Calculated properties

Formula & Space group & System & Theory & Remark & Result \\
\hline
melt-quenched amorphous InGaZnO$_{4}$ (quench rate 3 K/ps) & - & Zn atom (neighbours O at 1.98, 1.99, 2.02 and 2.09 Å; H at 1.77 Å; nearest metal In at 2.97 Å; 1.77 Å from the defect) at interstitial H (charge 0; as H on metal; nearest metals Zn at 1.8 Å, Ga at 2.1 Å, Ga at 2.4 Å, Ga at 2.6 Å and Ga at 3.3 Å) & LAK on r2SCAN geometries & a learned potential made the glass; the structure isn't a minimum in HSE06; the isotropic part lacks core polarization; this form is never the stable one in HSE06 & ⁶⁷Zn Fermi contact coupling constant -40.4 MHz; ⁶⁷Zn hyperfine coupling A$_{xx}$ (smallest-magnitude principal value) -23.3 MHz; ⁶⁷Zn hyperfine principal value (intermediate in magnitude) -46.6 MHz; principal value of A(⁶⁷Zn) with the largest magnitude -51.2 MHz \\
amorphous HfO2 with 6.7 OH per nm² & - & reaction [C4H9O3P]H* + MoO2Cl2 → [C4H9O3P]MoOCl2(OH)* at a full inhibitor layer of butylphosphonic acid (bound by BuPO3H2 + OH* → PC4H10O3* + H2O; 3.3 per nm²), less one molecule per cell,, 1.19 nm² cell & r2SCAN+rVV10 & one patch of a glass that a learned potential made & shorter of the two reacting H-O distances at the TS 1.16 Å; longer reacting H-O distance at the transition state 1.27 Å; length of the reacting Mo–O bond in the transition-state structure 2.13 Å \\
chlorine-covered silicon (110) surface & - & reaction SiH4(g) + Cl* → SiH3* + HCl(g) (exchange with a surface group; the two bonds swap partners) at a surface Si atom, surface supercell of 1.25 nm² & r2SCAN+rVV10 & includes the strain of a crowded layer & d_Si-Si (new bond, final state) 2.40 Å \\
a vacancy of Se in free-standing monolayer 2H-WSe2 & - & - & dielectric-dependent range-separated hybrid r2SCAN & such values missed their lab check & (−1/0) level relative to the valence band maximum 1.96 eV; (−1/0) level's depth below the conduction band minimum 0.61 eV; absolute (0/-1) transition level (vacuum level = 0) -3.80 eV \\
4H-silicon carbide & P6$_{3}$mc & N-H pair (N$_{\mathrm{C}}$–H$_{\mathrm{i}}$), at the k site of C, total magnetic moment 1 μ_B for q = +1 and 0 μ_B for q = 0 & HISS & one charge is never the lowest (negative U) & configuration-coordinate difference ΔQ between the q = +1 and q = 0 equilibrium geometries 1.24 amu^½ Å; largest single-atom relaxation between charge states +1 and 0 0.29 Å \\
a-Al$_{2}$O$_{3}$ with an OH site density of 7.2 sites/nm² & - & reaction O-H* + ZnEt2 → O-ZnEt* + C2H6 (ZnEt2 = diethylzinc), surface cell area 1.11 nm², p = 10 Pa & transition-state theory on rev-vdW-DF2//r2SCAN+rVV10 & this method missed its lab check on sticking probabilities; one patch of a glass that a learned potential made; the slab has a lower form & log10 of the site-normalised net rate (s⁻¹) at 150 °C, parallel reactions not considered 3.9; log10 of the site-normalised net rate (s⁻¹) at 250 °C, parallel reactions not considered 3.0; log10 of the site-normalised net rate (s⁻¹) at 350 °C, parallel reactions not considered 2.4; log10 of the site-normalised net rate (s⁻¹) at 450 °C, parallel reactions not considered 1.9 \\
isolated neutral Al–Ni diatomic system & - & lowest-lying electronic state obtained & scalar-relativistic r2SCAN & - & E$_{HOMO}$ at R = 0.5 Å -4.76 eV; E$_{HOMO}$ at R = 0.6 Å -5.16 eV; E$_{HOMO}$ at R = 0.7 Å -5.02 eV; E$_{HOMO}$ at R = 0.8 Å -4.64 eV; E$_{HOMO}$ at R = 0.9 Å -4.25 eV; E$_{HOMO}$ at R = 1 Å -3.70 eV \\
paired Y_Zr and V_O at the 180° DW on (010) in o-ZrO$_{2}$ (Pca2_1) & - & defect complex of charge +1 at (0, 0, 0) and (0.25, -0.25, 0.25) in the paraelectric parent cell, 3-coordinated O site, one per 54 Å² of wall, tetragonal pattern unreversed, polar layers unshifted, oxygen staying within its cation tetrahedron as the wall advances & HSE06 on r2SCAN+rVV10 geometries & not checked against measurements & barrier to domain-wall motion in the defect-free reference, same wall area 0.041 eV \\
tungsten (W) & Pm$\bar{3}$n & F interstitial (F$_{\mathrm{i}}$), most favorable position, F 5-fold coordinated by W, with respect to F in gaseous F$_{2}$ & DFT (r2SCAN) & not checked against measurements & heat of solution without zero-point correction 2.01 eV; zero-point-corrected energy of solution ΔE$_{sol}$ 2.06 eV \\
wurtzite AlN co-doped with Zn (8.33% of cation sites) and Hf (8.33% of cation sites) & - & (0001) film, -1% biaxial strain, one Al$_{40}$Zn$_{4}$Hf$_{4}$N$_{48}$ SQS, single-domain & DFT (PBEsol) & the same calculation in r2SCAN+rVV10 missed its lab check & effective piezoelectric coefficient d$_{33}$,f of a clamped film along the film normal 5.13 pm/V \\
Mg-doped wurtzite ZnO with Mg on 33.3% of cation sites & - & (0001)-oriented film at -3% biaxial strain, single Zn$_{32}$Mg$_{16}$O$_{48}$ special quasirandom structure & DFT-LDA & not checked against measurements & a-axis length 3.108 Å; unit-cell edge c 5.275 Å \\
gaseous Ge(OH)(OiPr) & - & name: hydroxo(isopropoxo)germanium & ωB97M-V//ωB97X-D3(BJ) & - & E(cation, optimized) − E(cation, neutral geometry) -0.58 eV \\
tetragonal germania & - & As replacing O (AsO) & r2SCAN with HSE06 band edges & this method missed its lab check on levels & no-phonon line energy for hole trapping by the defect in charge state -1 3.58 eV; structural relaxation energy after a defect of charge -1 captures a hole 0.95 eV; ⟨ħω⟩ (h⁺ capture, initial q = -1) 61 meV; lower-bound Huang-Rhys factor for capture of a hole by the defect with charge -1 15.5; classical barrier ΔE$_{b}$ for non-radiative hole capture in the -1 charge state 1.82 eV; luminescence band width at 300 K for capture of a hole by the defect with charge -1 0.62 eV \\
extra In atom in borosilicate glass with four B to 15 Si & - & E$_{F}$ = E$_{CBM}$ − E$_{g}$/2 & PBEsol on r2SCAN geometries & not checked against measurements; the glass is a bond-switching model & charge state with the lowest formation energy 1 e \\
freestanding (111)-oriented ZrO$_{2}$ thin film 5 cation layers thick, cut from the ferroelectric orthorhombic Pca2_1 phase & - & spontaneous polarization along c, positive termination gains 1 Cl⁻ and negative termination gains 1 H⁺, both per 46 Å² & one-shot HSE06 on r2SCAN+rVV10 orbitals and geometries & this method missed its lab check; sensitive to the arrangement of H; the k-mesh can miss a band edge & bulk-referenced ionization potential of the positively polarized surface 8.49 eV; ionisation energy from the bulk band edge (polarisation's negative face) 7.21 eV \\
palladium silicide (Pd$_{2}$Si) & P$\bar{6}$2m & Pd self-interstitial (Pd$_{\mathrm{i}}$) & PBEsol + dilute-defect thermodynamics & not checked against measurements; the crystal distorts easily, so it may depend on the cell; a host atom left its site as it relaxed; may depend on the cell's size & low-T effective defect formation energy, E$_{f}$^eff, for the on-stoichiometry crystal 0.92 eV \\
quartz (silicon dioxide) & P3$_{2}$21 & Sc replacing Si (ScSi), charge 0, spin 1/2, about C1 symmetry, nucleus: Si with 4 O at 1.59 to 1.63 Å, 4.18 Å from the atom with the most spin & PBEsol on HSE06 geometries & HSE06, which gave the structure, may spread the hole too far & net spin within the atom's Voronoi cell 0.000 electrons \\
Mo(110) with half a monolayer of O adsorbed at three-fold hollows in a (2×1) pattern & - & surface Mo atom (bonded to 2 O and 9 Mo, and to N of the adsorbate; 1.1 Å below the adsorbate-free surface's top heavy atom) beside adsorbed atomic N, surface coverage 0.89 nm⁻² & RPBE ΔSCF on r2SCAN+rVV10 geometries & - & Mo 3d5/2 BE (vs. E$_{F}$, one-point calibration to experiment) 228.27 eV; E$_{B}$(Mo 3d5/2) − E$_{B}$(substrate Mo 3d5/2) 0.37 eV \\
splitting of surface-bound TiCl into titanium and chlorine adatoms on the Si-terminated (021) face of TiSi$_{2}$ in the C49 structure (a axis shortest, b axis longest) & - & - & harmonic transition-state theory on rev-vdW-DF2 & this method missed its lab check on barriers; the surface itself rearranges & log10 of the rate constant of the forward reaction in s⁻¹ at 200 °C -0.9; log10 of the rate constant of the forward reaction in s⁻¹ at 300 °C 1.4; log10 of the rate constant of the forward reaction in s⁻¹ at 400 °C 2.9; common logarithm of the rate constant of the back reaction in s⁻¹ per site, at 300 °C and unit coverages 8.0 \\
HfO$_{2}$:Ba (3.12 cat%) in the monoclinic P21/c phase with compensating V_O on 1.56% of sites & - & ε$_{xx}$ = ε$_{yy}$ = -2% referred to the polar phase's (001) plane, this phase's own lowest-energy orientation, one SQS realization, Hf$_{31}$BaO$_{63}$ & r2SCAN+rVV10 & - & crystal volume per cation-sublattice site 33.47 Å³; in-plane film stress, averaged over the two in-plane directions (tensile > 0) -9.5 GPa \\
gas-phase reaction Al(CH3)2F → Al(CH3)F + CH3 & - & - & PBE0-D3(BJ) & not checked against measurements & heat of reaction, ΔH, at 298 K 334.9 kJ/mol; entropy change of the reaction at 298 K and 1 bar 148 J/(mol K) \\
bare Cu(111) surface & - & O atom (bonded to C and Si, and to Cu of the surface) of intact adsorbed SiMe3(OMe), surface coverage 1.14 nm⁻² & r2SCAN on r2SCAN+rVV10 geometries & - & ground-state partial charge on O from Bader analysis -1.38 e; final-state Bader charge of O, including the core-hole charge -0.82 e; Bader electron gain ΔN of the adsorbate in response to core ionization (overestimates the transferred charge) 0.29 \\
solution-phase equilibrium [MoO$_{3}$F(H$_{2}$O)]⁻ ⇄ [MoO$_{3}$F(OH)]²⁻ + H⁺ (solvent: water) & - & - & PBE0-D3(BJ)/SMD//B3LYP-D4 with no outer waters and a literature proton hydration energy & the same calculation in ωB97M-V/SMD missed its lab check; the method's mean absolute error on like measurements is 4.1 log units & acid dissociation exponent at 25 °C 12.7 \\
substrate-free Hf$_{0.5}$Zr$_{0.5}$O$_{2}$ film 8 cation layers thick, cut parallel to the (112) plane of the tetragonal P42/nmc crystal & - & Miller indices referred to a 3.6 × 3.6 × 5.2 Å cell, alternating Hf and Zr planes, under +3% biaxial strain, clean surfaces & r2SCAN+rVV10 & not checked against measurements; it may have no barrier to the lower form; only metastable; the k-mesh can miss a band edge & E$_{vac}$ − E$_{VBM}$ averaged over both surfaces 6.38 eV; electron affinity E$_{vac}$ − E$_{C}$ (avg. of both sides) 2.23 eV; calculated E$_{g}$ (counting any surface states) 4.15 eV \\
gaseous ZnMe(OH) & - & name: hydroxo(methyl)zinc & binary-encounter-Bethe (BEB) theory on Hartree-Fock orbitals with an ωB97M-V threshold & not checked against measurements & σ$_{ion}$ (total, electron impact, 100 eV) 7.45 Å²; σ$_{ion}$ (total, electron impact, 200 eV) 6.40 Å²; σ$_{ion}$ (total, electron impact, 500 eV) 4.14 Å²; σ$_{ion}$ (total, electron impact, 1000 eV) 2.65 Å² \\
single silicon atom on the TiN(111) surface capped by a full NH monolayer at the lattice sites of the next nitrogen layer & - & - & rev-vdW-DF2 & not checked against measurements; an idealized termination & adatom adsorption energy E$_{ads}$ (gas-phase atom as zero, negative if bound) -4.543 eV \\
an extra Cs atom in hydrogenated amorphous silicon carbonitride (SiCN:H) with 39% H & - & Fermi level at mid-gap & DD-PBE0 on r2SCAN geometries & not checked against measurements; the glass is a bond-switching model & charge state with the lowest formation energy 1 e \\
tetragonal Al3Ta & I4/mmm & chlorine-for-aluminum substitution, Al on 2b sites, Al3Ti prototype (D0_22) & DFT (r2SCAN) & - & defect relaxation volume (256-site supercell) 8.8 Å³; distance from the point-defect atom to the closest tantalum atom 2.50 Å; Cl defect-atom offset from the site center, Δr 0.46 Å; Q$_{Bader}$(Cl), defect atom -0.99 e \\
dissociation of gaseous CoF(CO)$_{3}$ into CoF(CO)$_{2}$ and CO & - & - & r2SCAN-D4//ωB97X-D3(BJ) & not checked against measurements; a ground state's spin is unsure & BDE at 0 K 1.17 eV \\
bare Ru(0001) & - & reaction MoO2Cl2 → MoO2Cl* + Cl* at a full inhibitor layer of trimethoxy(propyl)silane (bound by Si(nPr)(OMe)3 → SiC6H15O3* + ½ H2; 1.9 per nm²), 1.57 nm² cell & r2SCAN+rVV10 & not checked against measurements; the inhibitors move aside, over an unknown barrier & reaction energy from the separated reactants to the adsorbed products -3.04 eV \\
asymmetric 76° grain boundary (-1 -5 2)/(-1 1 0) in C49 ZrSi2 & - & - & RPBE & not checked against measurements & GB energy 1.13 J/m² \\
gas-phase oxidative addition MoCp2 + SiH4 → MoH(SiH3)Cp2 & - & - & transition-state theory with Eckart tunneling on ωB97M-V//ωB97X-D3(BJ) & this method missed its lab check on rates; spin-contaminated; needs a change of spin, so may be far slower; may be far slower at low pressure & log10 per-collision reaction probability (singlet PES, HPL, 100 °C) -9.4; log10 per-collision reaction probability (singlet PES, HPL, 200 °C) -8.2; log10 per-collision reaction probability (singlet PES, HPL, 300 °C) -7.4; log10 per-collision reaction probability (singlet PES, HPL, 400 °C) -6.8 \\